According to PET-MAD-S 1.6 (machine-learned potential), the (110) surface of Na3Bi [Fm-3m] (13.4 Å film) has a surface energy of 0.39 J/m².
At the PBE level, the (11-20) surface plane of wurtzite ZnS (5.8 Å film) shows a computed smallest direct gap of 2.724 eV. Measurements on bulk ZnS (2H, P63mc) find a band gap of 3.89 eV.
At the LDA level, Sn2Ge4TeSe5 [P1, triclinic] (remark: doubtful: it includes the strain energy of another functional's geometry) shows an energy of formation of -0.27 eV per atom.
According to r2SCAN, the (010) surface plane of WGeSi [Cm, monoclinic] (9.2 Å film) (remark: doubtful: it includes the strain energy of another functional's geometry) has a surface energy of 2.10 J/m².
According to LDA, a (001)-oriented film of AgCl (about 11 Å thick, with Au for the outermost Ag) has a density of states within about 0.2 eV of the Fermi level of 0.153 states/eV per atom.
According to PBEsol, Sn5SeTe4 [R-3m, rhombohedral] has an energy of formation of -0.32 eV per atom.
According to PET-OMAD-S (machine-learned potential), a 2D sheet of Sc2Bi2As3I3 [C2/m, monoclinic] (1 layer) (remark: doubtful: it includes the strain energy of another functional's geometry) has an energy of formation of -0.71 eV per atom.
According to PET-OMAD-S (machine-learned potential), the (010) surface of AgGaSeTe [Cc] (4.3 Å film) has a surface energy of 0.27 J/m².
According to PBE, neutral antisite copper on the aluminum sublattice (Cu(Al)) in CoCuAl2 [P4/mmm, tetragonal] (32-atom cell, from the pure elements) has a defect formation energy of 0.92 eV.
According to PBEsol, ZnAl2O4 [Cmcm, orthorhombic] has an energy of formation of -2.57 eV per atom. Experimentally, ZnAl2O4 (cubic, Fd-3m) has a formation enthalpy of -2071.1 kJ/mol, or -3.0665 eV/atom (298 K).
According to PBE, neutral antisite antimony on the aluminum sublattice (Sb(Al)) in InAlAsSb [Pmm2, orthorhombic] (32-atom cell) has a mean outward shift of the defect site's first shell of neighbours of 0.236 Å and a largest shift of a host atom of 0.399 Å.
According to PET-OMat-S (machine-learned potential), TaSiC2 [R3m, rhombohedral] has an elastic constant C44 of 54.26 GPa.